Task: estimate the ωB97X-D3(BJ) result for the transition state of the gas-phase protolysis MoHCp(CO)3 + HCOOH → Mo(HCOO)Cp(CO)3 + H2 (singlet-state reaction).
Answer: r_Mo–H (breaking bond) 2.15 Å, Mo-H Mayer bond order (breaking bond) 0.16, r_H–O (breaking bond) 1.73 Å, H-O Mayer bond order (breaking bond) 0.05, length of the developing molybdenum–oxygen bond 2.72 Å and Mayer bond order of the forming Mo-O bond 0.27

Task: estimate the ωB97X-D3(BJ) result for the gas-phase ligand exchange MoH3Cl2 + BH3 → MoH4Cl + BH2Cl.
Answer: new Mo–H bond length in the first product 1.64 Å, Mayer bond order of the new Mo-H bond in the first product 0.92 and partial atomic charge (Hirshfeld) on Mo in product 1 0.52 e